{"formula": "Nb6GeSb(3 2 1) surface", "sg": "Pm-3", "xc": "DFT (r2SCAN)", "surface energy per unit area [J/m^2]": 2.14}
{"formula": "AgAl", "sg": "P-6m2", "xc": "DFT (r2SCAN)", "density [g/cc]": 6.82, "energy relative to the most stable decomposition products [meV per atom]": 22, "atomisation energy per atom [eV atom⁻¹]": 3.25, "N(EF) [per eV per atom]": 0.22}
{"formula": "CoNiSi4(01-12) surface", "sg": "R-3m", "case": "spin polarisation off", "xc": "DFT (r2SCAN)", "surface energy per unit area [J/m^2]": 1.46}
{"formula": "Ti5VIr6(1 2 3) surface", "sg": "Immm", "xc": "DFT (r2SCAN)", "remark": "on (123), O next to Ti, H to Ir and Ti", "ΔE‡_diss(H2O*, r²SCAN) [eV]": 0.27, "r2SCAN transition-state energy for H2O dissociation [eV]": -0.703}
{"formula": "Cs3K(21-30) surface", "sg": "P6_3/mmc", "xc": "r2SCAN+rVV10", "remark": "perhaps lowered by a distortion", "surface energy per unit area [J/m^2]": 0.11}
{"formula": "Fe7Al12(0 1 -2) surface", "sg": "P-1", "xc": "DFT (r2SCAN)", "workfunction [eV]": 4.30}
{"formula": "lautite (CuAsS)", "sg": "Pnma", "xc": "r2SCAN+rVV10", "rigidity modulus [GPa]": 35, "modulus of elasticity in tension [GPa]": 91}
{"formula": "Mg2CdZnS4", "sg": "I-42m", "xc": "r2SCAN+rVV10", "density [g/cc]": 3.32, "energy relative to the most stable decomposition products [meV per atom]": 35, "atomisation energy per atom [eV atom⁻¹]": 3.61}